transition-state theory on r²SCAN+rVV10 run on clean Ge(111)-(2×2) with adatoms, reaction GeH3SiH3(g) → GeH2SiH3* + H* (dissociative adsorption; GeH2SiH3 goes to the Ge rest atom and H to the Ge adatom) at an adatom and the nearest rest atom (bare Ge and bare Ge), surface supercell of 1.66 nm² (remark: this method missed its lab check on barriers; a lower path may exist) finished: log rate (base 10, s⁻¹ per free site) with the gas at 1 Torr as the initial state, at 300 °C = -1.8, log rate (base 10, s⁻¹ per free site) with the gas at 1 Torr as the initial state, at 400 °C = -1.3, log rate (base 10, s⁻¹ per free site) with the gas at 1 Torr as the initial state, at 500 °C = -1.0, log10 of the rate coefficient in s⁻¹ for crossing the barrier out of the adsorbed state at 300 °C = 5.7, log10 of the rate coefficient in s⁻¹ for crossing the barrier out of the adsorbed state at 400 °C = 6.5, log10 of the rate coefficient in s⁻¹ for crossing the barrier out of the adsorbed state at 500 °C = 7.1
transition-state theory on r²SCAN+rVV10 run on alpha-cristobalite SiO2 (101) surface, single silanol coverage 4.9 /nm², reaction O-Mn(C5H5)* + H2O → O-Mn(OH)* + CpH (co-reactant's ligand exchange; following O-H* + MnCp2 → O-Mn(C5H5)* + CpH; the grafted Mn is bonded to one O and one OH of the surface), surface supercell of 1.63 nm² (remark: this method missed its lab check on barriers; a lower path may exist; the products lie above the transition state; the reference surface isn't in its lowest form; the reference surface relaxed to a lower form) finished: log rate (base 10, s⁻¹ per free site) with the gas at 1 Torr as the initial state, at 100 °C = 4.6, log rate (base 10, s⁻¹ per free site) with the gas at 1 Torr as the initial state, at 200 °C = 3.9, log rate (base 10, s⁻¹ per free site) with the gas at 1 Torr as the initial state, at 300 °C = 3.6, log rate (base 10, s⁻¹ per free site) with the gas at 1 Torr as the initial state, at 400 °C = 3.3, log10 of the rate coefficient in s⁻¹ for crossing the barrier out of the adsorbed state at 100 °C = 6.2, log10 of the rate coefficient in s⁻¹ for crossing the barrier out of the adsorbed state at 200 °C = 7.6
transition-state theory on rev-vdW-DF2//r²SCAN+rVV10 run on I/Si(100)-(2×1) with I-Si-Si-I dimers, etch step (*Si)2(*SiI)SiI + HF(g) → (*Si)2SiIF + *SiHI (HF breaking the Si-Si dimer bond), in-plane cell area of 1.18 nm² (remark: r2SCAN+rVV10 missed its lab check on barriers; a higher saddle may lie on the way; a lower path may exist; includes the strain of a crowded layer) finished: log10 of the rate of passage through the TS in s⁻¹ per free site from the gas-phase reactant at 1 Torr and 25 °C = -29.4, log10 of the rate of passage through the TS in s⁻¹ per free site from the gas-phase reactant at 1 Torr and 250 °C = -15.5, log10 of the rate of passage through the TS in s⁻¹ per free site from the gas-phase reactant at 1 Torr and 600 °C = -8.0, common logarithm of the rate coefficient in s⁻¹ for crossing the barrier from the adsorbed state at 25 °C = -23.8, common logarithm of the rate coefficient in s⁻¹ for crossing the barrier from the adsorbed state at 250 °C = -8.8